DFT results

rev-vdW-DF2 predicts that outward diffusion of H at the Al-terminated θ-CuAl2(001) surface (1.4 H atoms/nm², from its most stable site 2.15 to 4.3 Å deep to that up to 2.15 Å deep) (remark: not checked against measurements; a site at another depth inside the film is more stable; only for the fall into a nearer minimum, so the whole way out may be far slower) has an attempt frequency at 300 °C of 1.1e+13 s⁻¹.
rev-vdW-DF2 gives S diffusion from below toward the Si-terminated (111) facet of C54 TiSi2 (axes a < b < c, 1.5 S atoms/nm², from its most stable site up to 2.15 Å deep to that on the surface) (remark: not checked against measurements; the clean surface is partly reconstructed; a host atom moved far off its site; metastable, as a structure with a displaced host atom lies lower; only for the fall into a nearer minimum, so the whole way out may be far slower; the saddle leads to a state with a displaced host atom) an attempt frequency at 300 °C of 4.8e+12 s⁻¹.
rev-vdW-DF2 gives inward diffusion of O at the Si-terminated NbSi2(10-12) surface (1.0 O atoms/nm², from its most stable site on the surface to that up to 2.15 Å deep) (remark: not checked against measurements; the saddle leads to a state with a displaced host atom) an attempt frequency at 300 °C of 6e+12 s⁻¹.
rev-vdW-DF2 gives B migration at Ir(111) (toward the bulk) (1.7 B atoms/nm², from the lowest-energy site within 2.15 Å below the surface to the lowest-energy site at a depth of 2.15–4.3 Å) (remark: not checked against measurements) an attempt frequency at 300 °C of 1e+13 s⁻¹.
rev-vdW-DF2 predicts that inward diffusion of O at the Al/Rh-terminated RhAl(110) surface (the most weakly bound atom of an adsorbed layer of 10.6 O atoms/nm² (8 per cell), with the others left on the surface, from its most stable site up to 2.15 Å deep to that 2.15 to 4.3 Å deep) (remark: not checked against measurements; the layer reconstructs the surface, and other reconstructions may be lower; a whole plane shifted sideways, so it may depend on the slab's size; metastable, as a structure with another adatom moved lies lower) has an attempt frequency at 300 °C of 5e+12 s⁻¹.